Computed values

OH-terminated amorphous SiO<sub>2</sub> (4.1 OH nm⁻²), reaction O-H* + LaCp3 → O-La(C5H5)2* + CpH (LaCp3 = tris(cyclopentadienyl)lanthanum), 1.45 nm² surface unit cell, gas-phase pressure of 10 Pa | transition-state theory on r²SCAN+rVV10 (remark: not checked against measurements; one patch of a glass that a learned potential made; the slab has a lower form) | Arrhenius activation energy for desorption of the gaseous product at 250 °C 0.54 eV | log₁₀ of the Arrhenius prefactor for desorption of the gaseous reaction product, in s⁻¹, at 250 °C 16.7 | decadic logarithm of the rate constant for release of the gaseous product from the surface in s⁻¹ at 250 °C 11.4
amorphous Al2O3 with 7.2 OH per nm², reaction O-H* + InMe3 → O-InMe2* + CH4 (InMe3 = trimethylindium), 1.11 nm² cell, gas at 10 Pa | transition-state theory on optB88-vdW//r²SCAN+rVV10 (remark: not checked against measurements; one patch of a glass that a learned potential made; the slab has a lower form; with estimated vibrations) | Arrhenius activation energy for desorption of the gaseous product at 250 °C 0.25 eV | decadic logarithm of the rate constant for release of the gaseous product from the surface in s⁻¹ at 250 °C 12.3
amorphous Si3N4 with 4.3 NH2 and 4.3 NH per nm², reaction N-H* + HfCl4 → N-HfCl3* + HCl at a full inhibitor layer of methanesulfonic acid (bound by MeSO3H + NH2* → CH3SO3* + NH3; 3.4 per nm²), less one molecule per cell,, 1.16 nm² cell, gas at 10 Pa | transition-state theory on rev-vdW-DF2//r²SCAN+rVV10 (remark: not checked against measurements; its edge-sharing tetrahedra may be unusually reactive; one patch of a glass that a learned potential made; the slab has a lower form; with estimated vibrations) | Arrhenius activation energy for desorption of the gaseous product at 250 °C 0.35 eV | decadic logarithm of the rate constant for release of the gaseous product from the surface in s⁻¹ at 250 °C 12.4
OH-terminated amorphous HfO<sub>2</sub> (6.7 OH nm⁻²), reaction O-H* + GaMe3 → O-GaMe2* + CH4 (GaMe3 = trimethylgallium), 1.19 nm² surface unit cell, gas-phase pressure of 10 Pa | transition-state theory on r²SCAN+rVV10 (remark: not checked against measurements; one patch of a glass that a learned potential made) | Arrhenius activation energy for desorption of the gaseous product at 250 °C 0.11 eV | log₁₀ of the Arrhenius prefactor for desorption of the gaseous reaction product, in s⁻¹, at 250 °C 12.6 | decadic logarithm of the rate constant for release of the gaseous product from the surface in s⁻¹ at 250 °C 11.6